DFT results

compound; functional; remark; result
single titanium adatom at the B-type step edge, with its triangular microfacet, on gold (111); RPBE; "the same calculation in r2SCAN+rVV10 missed its lab check on barriers; the adatom is metastable, as it's lower once it enters or rearranges the surface"; Ed on the upper terrace (hop mechanism) 0.123 eV
single Al adatom at a B-type step on Al(111) with Ag in every other edge site; r2SCAN+rVV10; "this method missed its lab check on barriers; the adatom is metastable, as it's lower once it enters or rearranges the surface; the added element's arrangement is assumed"; "Ed on the upper terrace (hop mechanism) 0.010 eV; activation energy for adatom hopping along the foot of the step 0.380 eV; descent saddle-point energy for the hop mechanism, relative to the upper-edge adsorption site 0.309 eV; saddle-point energy for hopping down the step relative to the terrace-diffusion saddle point 0.464 eV; energy barrier for an adatom at the upper step edge to descend by exchange with a step-edge atom 0.130 eV; ESB for descent by exchange (descent transition state relative to terrace transition state) 0.284 eV"